Calculations on the gas-phase reaction Hf(CH3)2Cp2 + Si(NH2)4 → Hf(NHSi(NH2)3)(CH3)Cp2 + CH4 (second reactant: a molecular model of an amino group; surface modeled: silicon nitride) with r2SCAN-D4//ωB97X-D3(BJ) (remark: not checked against measurements) yield a reaction enthalpy at 298 K of -116.7 kJ/mol.